{"formula": "O3 adsorbed on bare 4H-SiC(11-20)", "case": "coverage 0.93 per nm², reacted: split into 3 × O (on Si), 2 O-O bonds opened", "xc": "HSE06-D3//r2SCAN+rVV10", "remark": "the same calculation in r2SCAN+rVV10 missed its lab check; other products may be lower", "ΔE_ads, reactive, from the gas phase (exothermic < 0) [eV]": -9.90}
{"formula": "CH₃ adsorbed on the (111) face of rhodium with an existing adlayer of 1.9 EtCp/nm²", "case": "supercell area of 1.57 nm²", "xc": "rev-vdW-DF2", "remark": "this method missed its lab check on clean surfaces; the clean surface's cell may differ in width", "ΔΔE_ads vs. clean surface (positive = weaker binding) [eV]": 0.15}